When Co(CH2CHCH)* → Co* + CH2CHCH* on the Co(0001) surface is calculated with rev-vdW-DF2 (remark: this method puts whole depositions too far uphill), the reaction energy at infinite separation of the adsorbed species is -0.06 eV.

When a SrVO3/t-PbTiO3 (P4mm)/SrVO3 (001) junction with VO2-terminated electrodes at zero bias (short circuit) (monodomain ferroelectric of 17 cation planes with PbO terminations, cubic-perovskite-type SrVO3 epitaxially strained to it, atomically sharp interfaces) is calculated with HSE06 band edges on the r2SCAN+rVV10 line-up (remark: this method missed its lab check; carriers spilled into the film in r2SCAN+rVV10, so barriers and fields reflect a pinned band edge, not the interface), the Φn (P pointing away from the interface) is 1.19 eV, the conduction-band offset from the electrode Fermi level (P toward the interface) is 0.04 eV, the Schottky barrier for holes ΦBp (P away from the contact) is 1.71 eV and the hole barrier height for polarization directed toward the interface is 2.85 eV.

When an O vacancy near the interface of HfO2 on Si(001) (4.2 Å into the amorphous HfO2 from interface 2, the lower (001) face of Si against HfO2, at a site bonded to 3 Hf) is calculated with HISS (remark: one site in one model; shallow levels aren't counted; the defect moves or rebonds away from this site; a lower structure may be missing), the single stable charge state over the full range of EF in the Si gap is 2 e.

When an isolated pair of neutral Se and W atoms (lowest electronic state found) is calculated with scalar-relativistic r2SCAN, the energy of the next electron configuration found above the lowest at 0.35 Å separation is 0.45 eV, the energy of the next electron configuration found above the lowest at 0.4 Å separation is 0.32 eV, the energy of the next electron configuration found above the lowest at 0.45 Å separation is 0.01 eV, the energy of the next electron configuration found above the lowest at 0.5 Å separation is 0.34 eV, the energy of the next electron configuration found above the lowest at 1.2 Å separation is 0.69 eV and the energy of the next electron configuration found above the lowest at 1.3 Å separation is 0.37 eV.

We ran harmonic transition-state theory on RPBE//rev-vdW-DF2 on CCCC(CF2)O(a) → CCCC(CF)O(a) + F(a) on the Al-terminated (001) face of θ-CuAl2 and found that its log₁₀ of the forward rate constant kf (s⁻¹) at 200 °C is 7.3, its log₁₀ of the forward rate constant kf (s⁻¹) at 300 °C is 8.3 and its log₁₀ of the forward rate constant kf (s⁻¹) at 400 °C is 9.0.

We ran hybrid DFT (HSE06) on the N dopant at the O site of amorphous In-Zn-O with cation ratio In:Zn = 1:1 (originally fourfold-coordinated O site, 1.95 Å to Zn, 2.07 Å to In, 2.08 Å to Zn, 2.14 Å to In) (remark: a learned potential made the glass; not checked against measurements, and a related check on crystals missed; a single hole may be bound too weakly; one site in one model) and found that its effective Hubbard correlation energy U of the defect is 0.04 eV.

When a Cl atom (bonded to Ti of the surface) of reacted SiMe3Cl (split into C3H9Si (on O) and Cl (on Ti)) on bare (101) surface of anatase TiO2 (coverage 0.86 × 10¹⁴ cm⁻²) is calculated with r2SCAN+rVV10 (remark: other products may be lower), the interatomic distance of the Cl-Ti bond (adsorbate to substrate) is 2.26 angstrom and the z − z(top heavy atom of the adsorbate-free surface) is 1.6 angstrom.

We ran DFT (r2SCAN) on the Σ3 (111)[1-10] symmetric tilt grain boundary in rock-salt TaC (remark: not checked against measurements) and found that its work of separation W_sep to relaxed, clean crystal surfaces is 8.28 J m⁻² and its Griffith work of fracture of the perfect crystal on the boundary planes is 8.50 J m⁻².

We ran DFT (r2SCAN) on Ti substituting for Ru at the unstable stacking fault for 1/3[-12-10] slip on (10-10) in Ru (ruthenium) (space group P63/mmc) (remark: not checked against measurements; the reference site may not be converged) and found that its E_seg at the site nearest the fault plane, negative for binding is -0.466 eV.

When cleavage along a (111) plane doped with Ag at Cu sites in Cu (copper) (space group Fm-3m) (4.52 Ag atoms/nm² (1 per 4 primitive surface cells), charge-neutral supercell, cleaved between atomic layers 2.06 Å apart) is calculated with DFT (r2SCAN) (remark: this method missed its lab check), the segregation energy per Ag atom from the bulk to the relaxed fracture surface (negative for an embrittler) is -0.57 eV and the relative change in relaxed cleavage energy compared with the pristine crystal is -13.1 %.

We ran HSE06 (partly with r2SCAN force constants) + T-matrix and Boltzmann transport on the Y(Si) defect in zinc-blende Ge0.5Si0.5 (chemically ordered cell, 1E20 defects/cc, each of charge +1, Y relaxes away from the substitutional site, carrier scattering of phonons omitted) (remark: the same calculation in r2SCAN missed its lab check on dopants that give free carriers; rough, as its electronic state depends on the k-points; the real, disordered material conducts heat much less well) and found that its average phonon-defect scattering rate at 0.5 THz due to force-constant changes only is 0.074 ns⁻¹, its average phonon-defect scattering rate at 1 THz due to force-constant changes only is 1.4 ns⁻¹, its average phonon-defect scattering rate at 1.5 THz due to force-constant changes only is 69 ns⁻¹, its average phonon-defect scattering rate at 2 THz due to force-constant changes only is 100 ns⁻¹, its average phonon-defect scattering rate at 3 THz due to force-constant changes only is 150 ns⁻¹ and its average phonon-defect scattering rate at 4 THz due to force-constant changes only is 110 ns⁻¹.

We ran r2SCAN+rVV10 on WCl6 adsorbate on non-crystalline HfO2 with an areal density of 6.7 OH groups per nm² (adsorbed as the whole molecule, 0.84 per square nanometre) (remark: one small patch, and a learned potential made the glass; at best metastable, as a reacted form is lower in r2SCAN+rVV10; a bond of the surface opens) and found that its substrate deformation energy E_def,sub is 4.50 eV, its adsorbate distortion energy is 3.88 eV, its adsorbate-surface interaction energy E_int at the adsorbed geometry is -9.74 eV and its non-local van der Waals contribution to the adsorption energy is -0.60 eV.

When the Vac(P) defect in zinc-blende gallium phosphide (charge 0, spin 1/2, about Cs symmetry, nucleus: Ga with 4 P at 2.36 to 2.37 Å, 3.92 Å from the atom with the most spin, mean of 2 alike) is calculated with hybrid DFT (HSE06) (remark: this charge is never the stable one), the integrated spin magnetization in the atom's Voronoi volume is 0.014 electrons, the net s-electron spin within the atom's projector augmented-wave sphere is 0.004 electrons, the l = 1 component of the spin population in the atom's PAW sphere is 0.007 electrons and the atomic d spin population ρd (PAW sphere) is 0.002 electrons.

When a ferroelectric Pca2_1 Hf0.5Zr0.5O2(111) film sandwiched between Ru(0001) electrodes under short-circuit conditions (6 cation planes thick, ordered alloy, hcp Ru strained to fit the film, abrupt single-domain model, polarization counted from cubic fluorite, with Si in place of all the outermost cations at its top interface, polarized away from the top interface) is calculated with TASK on r2SCAN+rVV10 geometries (remark: not checked against measurements; the film became distorted at an interface), the Δ(E_CBM − EF) at the top interface relative to the stoichiometric termination is -0.08 eV.

When a T-phase (P42/nmc) ZrO2 (001) film with 6 layers of metal ions and vacuum on both sides (hkl in the 3.6 × 3.6 × 5.2 Å cell setting, O → 2 F substitution at a coverage of 1 per 26 Å² on each surface) is calculated with r2SCAN+rVV10 (remark: not checked against measurements; the film left that phase as it relaxed, and what it became depends on the search), the surface relaxation of the metal-layer spacing d_1,2 compared with the bulk crystal (first layer outermost, mean of both surfaces) is 1.6 %, the surface relaxation of the metal-layer spacing d_2,3 compared with the bulk crystal (first layer outermost, mean of both surfaces) is 1.4 % and the surface relaxation of the metal-layer spacing d_3,4 compared with the bulk crystal (first layer outermost, mean of both surfaces) is 1.4 %.

When the step from cyclo[C(CC)CHCH(O)CHCHCH]* and O* (initial state) to cyclo[C(CC)CCH(O)CHCHCH]* and OH* (final state) on the Mo(111) facet is calculated with RPBE//rev-vdW-DF2, the activation energy relative to the separately adsorbed reactants is 1.27 eV.

When CF⁺ formation from gas-phase FCO (e⁻ + FCO → CF⁺ + O + 2e⁻) is calculated with CCSD(T)//ωB97X-D3(BJ) (remark: not checked against measurements), the 0 K thermochemical limit for the reaction is 15.86 eV.

When the reaction 1/2 F2(g) → F(surface) on F-covered TiN(100) at a coverage of 16.8 F atoms/nm², starting from the clean surface (cell area 0.71 nm²) is calculated with rev-vdW-DF2//r2SCAN+rVV10 (remark: not checked against measurements; a rebuilt layer, which a real surface needn't reach; the slab may be too thin), the cumulative average reaction energy up to this coverage, starting from zero is -3.68 eV and the average reaction energy from 11.2 per nm² to this coverage is -3.05 eV.

We ran r2SCAN+rVV10 on initially bare amorphous InGaZnO4, after adsorbing 3.4 H per nm² (1.16 nm² cell) (remark: a rebuilt layer, which a real surface needn't reach; one patch of a glass that a learned potential made) and found that its mean QTAIM (Bader) atomic charge in the starting surface, surface Ga subsequently bonded to 1 added H is 1.89 e, its mean net atomic charge (Bader) after modification, surface Ga with 1 added H neighbors is 1.65 e, its mean Ga–O back-bond length before modification, for back bonds that stay intact, surface Ga bonded to 1 of the added H is 1.881 angstrom and its average length of the unbroken Ga–O back bonds after surface modification, for surface Ga atoms with 1 added H attached is 1.883 angstrom.

We ran HSE06 on r2SCAN geometries on an In atom (bonded to 5 O at 2.07 to 2.33 Å) in amorphous phase of In-Ga-Zn-O with 2:2:1 cation stoichiometry (pristine, quenched model 6) (remark: such values missed their lab check, which had only other elements; a learned potential made the glass) and found that its nuclear quadrupole interaction constant C_Q(¹¹⁵In) is -76 MHz.

We ran harmonic transition-state theory on RPBE//rev-vdW-DF2 on CH4* → CH3* + H* on Ni(111) and found that its log₁₀ of the forward rate constant kf (s⁻¹) at 200 °C is 0.3, its log₁₀ of the forward rate constant kf (s⁻¹) at 300 °C is 2.1, its log₁₀ of the forward rate constant kf (s⁻¹) at 400 °C is 3.4, its log10 of the backward rate constant in site⁻¹ s⁻¹ at 300 °C and unit coverages is 7.8 and its base-10 logarithm of the reactive sticking coefficient at 300 °C is -11.2.

When the As vacancy at the antiphase boundary on (110) in GaAs (gallium arsenide) (space group F-43m) (after in-plane rigid-body translation from the ideal structure, charge state +1, relative to the same site in the bulk) is calculated with r2SCAN (VASP) (remark: not checked against measurements; the reference site may not be converged), the site energy at 1.1 Å from the fault center with 1 As and 3 Ga neighbors is -0.943 eV, the relative energy of the site adjacent to 4 gallium atoms at a distance of 3.0 Å from the middle of the fault is -0.200 eV, the relative energy of the site adjacent to 4 gallium atoms at a distance of 5.0 Å from the middle of the fault is -0.023 eV and the relative energy of the site adjacent to 4 gallium atoms at a distance of 7.0 Å from the middle of the fault is -0.069 eV.

We ran r2SCAN+rVV10 on the reaction N(surface) + 3/2 F2(g) → 3 F(surface) + 1/2 N2(g) on rearranged form of bare β-Si3N4(0001), after replacing 5.3 N per nm² by 3 F each (1.50 nm² cell) (remark: not checked against measurements; a rebuilt layer, which a real surface needn't reach; its edge-sharing tetrahedra may be unusually reactive) and found that its cumulative average reaction energy up to this coverage, starting from zero is -13.31 eV.

When aqueous-phase B–O hydrolysis of the borosilicate glass model B(OH)2–OSi(OH)3 with H3O⁺ as the acid (no further explicit waters, etchant at 1 mol/L, associative path) is calculated with LC-ωPBE-D3(BJ)/SMD//B3LYP-D4 (remark: this method missed its lab check; in ωB97M-V/SMD it lies below a neighboring minimum, so is no barrier from that side; with so few waters the separated reactants lie too high, so the etchant seems too reactive), the ΔG_TS2 relative to the free reactants (B-O breaking, T = 25 °C) is 50.1 kJ/mol.